Simulation summary

crystal  symmetry  functional  remark  mixing energy relative to MgSn₃O₄ and MgGe₃O₄ in the Amm2 structure [meV atom⁻¹]
MgSnGe2O4  Amm2  PBE0  doubtful: it includes the strain energy of another functional's geometry  20.20